DFT results

Compound & Symmetry & Case & Theory & Remark & Surface energy γ [J/m²] \\
\hline
PtRhYSi$_{2}$ & No. 129 & (112) facet, outermost layer PtSi, subsurface Y$_{2}$Rh$_{2}$Si$_{2}$ & r²SCAN & - & 1.55 \\
melilite-type FeBa$_{2}$Ge$_{2}$O$_{7}$ & - & (100) facet, outermost layer Ba, subsurface O and GeO & r²SCAN+U & - & 1.10 \\
Al$_{3}$Ta$_{5}$C & No. 193 & (10$\bar{1}$1) facet, outermost layer a half layer of TaAl, subsurface TaAl and Ta$_{2}$C & r²SCAN & - & 2.71 \\
Ba$_{2}$N & No. 166 & (0001) facet, outermost layer Ba, subsurface N & r²SCAN+rVV10 & - & 0.38 \\
CsCN$_{7}$ & No. 19 & (001) facet, outermost layer N, subsurface N & r²SCAN & - & 0.06 \\
C$_{11}$H$_{18}$CdO$_{10}$ & No. 2 & (101) facet, outermost layer H (out of CdC$_{11}$H$_{5}$O$_{5}$), subsurface a half layer of H, O, 2 H, 2 H, a half layer of H, 2 O, CdC$_{11}$H$_{4}$O$_{5}$ (out of CdC$_{11}$H$_{5}$O$_{5}$) and 3 H & r²SCAN+rVV10 & - & 0.23 \\
LiNbO2 & P63/mmc & (0001) surface, ending in half a plane of Li over O & r²SCAN & The ionisation energy lies outside the usual range, so it may be wrong & 1.14 \\
CuBaSi & No. 198 & (210) facet, outermost layer Cu, subsurface Cu and Si & r²SCAN & - & 0.70 \\
K3Pt2O4 & Cmcm & (010) surface, ending in K over 2 K & r²SCAN & - & 0.36 \\
vacancy-ordered double perovskite PdRb$_{2}$I$_{6}$ & - & (111) facet, outermost layer RbI$_{3}$, subsurface Pd & r²SCAN+rVV10 & - & 0.16 \\
Ba2Bi2O5 & P21/c & (10-1) surface, ending in BaO over Bi & r²SCAN & - & 0.53 \\
SnIr$_{2}$U$_{2}$ & No. 127 & (100) facet, outermost layer a half layer of Sn, subsurface Ir & r²SCAN & - & 1.42 \\
Fe6AlGe & P4/mmm & (112) surface, ending in Fe6AlGe over Fe6AlGe & r²SCAN & - & 1.98 \\
Be$_{12}$W & No. 139 & (110) facet, outermost layer a half layer of Be, subsurface 2 Be and 2 Be & r²SCAN & - & 2.46 \\
orthorhombic BaCaO2 (102) surface & Pnma, No. 62 & top layer Ba, then O, Ba and O & r²SCAN & - & 0.76 \\
Mo$_{2}$Si & No. 140 & (101) facet, outermost layer Mo, subsurface Si & r²SCAN & - & 2.46 \\
MgY$_{2}$Ge$_{2}$ & No. 127 & (110) facet, outermost layer a half layer of Mg, subsurface Y & r²SCAN & - & 1.40 \\
AlRhRuZr & No. 216 & (110) facet, outermost layer AlRhRuZr, subsurface AlRhRuZr & r²SCAN & - & 2.29 \\
CsCl-type PdSc & - & (100) facet, outermost layer a half layer of Pd, subsurface Sc & r²SCAN & - & 1.67 \\
Rb$_{2}$Mn(SO$_{4}$)$_{2}$·6H$_{2}$O & No. 14 & (001) facet, outermost layer H (out of OH$_{2}$), subsurface a half layer of H, OH (out of OH$_{2}$) and 2 O & r²SCAN+U & - & 0.32 \\
InEu$_{2}$ & No. 62 & (001) facet, outermost layer Eu, subsurface In & r²SCAN & - & 0.69 \\
MoVFeO$_{7}$ & No. 2 & (101) facet, outermost layer O (out of FeO$_{2}$), subsurface Mo, 2 O, O, FeO (out of FeO$_{2}$) and 2 O & r²SCAN+U & - & 0.44 \\
CsTmSiS4 & P212121 & (010) surface, ending in half a plane of S over S & r²SCAN+rVV10 & - & 0.36 \\
Nb$_{5}$Si$_{3}$ & No. 140 & (100) facet, outermost layer Nb, subsurface Si & r²SCAN & - & 2.65 \\
SnGe$_{4}$Te$_{5}$ & No. 71 & (001) facet, outermost layer a half layer of SnTe, subsurface Ge & r²SCAN+rVV10 & - & 0.45 \\
ScCuOSe & No. 129 & (101) facet, outermost layer Sc, subsurface CuO & r²SCAN & - & 0.81 \\
CaScO(AsO4) & C2/c & (11-2) surface, ending in O over O and O & r²SCAN & - & 1.14 \\
Al$_{6}$Fe$_{5}$Mn & No. 65 & (010) facet, outermost layer Fe$_{2}$Al$_{2}$, subsurface MnFeAl$_{2}$ & r²SCAN & - & 1.94 \\
Zn$_{3}$Sr$_{4}$F$_{14}$ & No. 189 & (10$\bar{1}$0) facet, outermost layer Zn, subsurface 2 F & r²SCAN & - & 0.68 \\
antiperovskite Tb3InN & - & (110) surface, top layer a half-occupied layer of Tb, then TbInN & r²SCAN & - & 1.46 \\
NiSrGe$_{2}$ & No. 63 & (001) facet, outermost layer NiSrGe2, subsurface NiSrGe2 & r²SCAN & - & 0.96 \\
B2 AlIr & No. 221 & (100) facet, outermost layer a half layer of Al, subsurface Ir & r²SCAN & - & 2.46 \\